Calculated properties

formula, symmetry, system, method, remark, formation energy per atom [eV/atom]
tetragonal RhRuCr6N2, No. 123, -, r²SCAN+rVV10, doubtful: it includes the strain energy of another functional's geometry, -0.09
monoclinic NiPt2IrSi4, No. 6, -, PET-OMat-S (machine-learned potential), -, -0.64
monoclinic Sn2W2S3Se5, No. 6, -, DFT-PBE, doubtful: it includes the strain energy of another functional's geometry, -0.21
trigonal Ni2RhMo, No. 156, -, DFT-PBE, doubtful: it includes the strain energy of another functional's geometry, 0.06
monoclinic ordered GeS1.25Se0.75, No. 8, -, SevenNet-0 (machine-learned potential), -, -0.22
tetragonal PdMo2Ru, No. 123, -, DFT-PBEsol, -, 0.24
orthorhombic BST 50/50 (BaSrTi2O6), No. 25, -, MACE-MPA-0 (machine-learned potential), -, -3.26
trigonal ordered AlSe0.75S0.25, No. 156, -, r²SCAN+D3(BJ), -, -0.86
half-Heusler TiNiGe, F-43m, -, DFT (LDA), -, -0.75
Janus SnSSe, P3m1, -, DFT (LDA), -, -0.41
TaSnTiS6, -, free-standing 2D crystal, PET-OMAD-S (machine-learned potential), -, -0.90
rhombohedral Al4Ga3P4As3, No. 160, -, MACE-MPA-0 (machine-learned potential), -, -0.49